Computed values

r²SCAN+rVV10 predicts that Cu3In6SiTe13Tl [P1] has a formation energy from the elements of -0.3 eV per atom. GGA-PBEsol gives KBa6In2O6 [I4/mmm] a shear modulus of 29 GPa and a Young's modulus E of 74 GPa. HSE predicts that Cu2S4SiSn [P31] has a total magnetic moment per atom of 0.0 μ_B/atom. HSE predicts that Tl2GaSn(AsO4)3 [P213] has a theoretical bandgap of 4.1 eV. r²SCAN predicts that Al2KO4Tl [Pbca] has a mean atomic volume of 15 Å³/atom. r²SCAN predicts that a MgN4Zr3(001) slab [I4/mmm] has a surface energy γ of 1.5 J m⁻². r²SCAN gives InGaTe5 [I-4] (temperature: 300) a κL along c at 300 K (r2SCAN-BTE) of 2.75 W m-1 K-1. GGA-PBEsol gives an AlBe3N7Ti4(01-12) slab [P3m1] a surface energy γ of 2.0 J m⁻². strained cells' stresses (r²SCAN) gives Sc2SeS2 [Immm] a longitudinal modulus M passed to AMSET of 111 GPa. Boltzmann equation in r²SCAN gives Ga3N5SnZn [P21] (temperature: 300) a r²SCAN-calculated mean κph at 300 K of 62.6 W m-1 K-1, a lattice contribution to the thermal conductivity along the least conducting axis at 300 K, calculated by solving the BTE with the r²SCAN functional of 51.18 W m-1 K-1, a ratio of maximum to minimum directional lattice thermal conductivity at 300 K from the Boltzmann transport equation with the r2SCAN functional of 1.36 and a mean relative phonon linewidth at 300 K (BTE, r2SCAN) of 0.30 %. r²SCAN+rVV10 gives CuScInS4 [Imma] a formation energy from the elements of -1.1 eV per atom. r²SCAN gives Mg3Na3Sc3Se8Te [Cm] a formation energy from the elements of -1.6 eV per atom.